First-principles data

Calculations on a 6-atom Mg cluster on α-cristobalite SiO2(101) with 2.4 OSiMe3 and 2.4 OH per nm² (lowest form found, unreacted with the surface) with DFT-PBEsol (remark: the same calculation in r2SCAN+rVV10 missed its lab check; may include a change of the surface itself; an atom lies within the surface; includes a change of depth between the clusters; rests on an intact structure that is metastable against reacting with the surface) yield an energy required to break up into separate 4- and 2-atom clusters on the surface of 1.13 eV.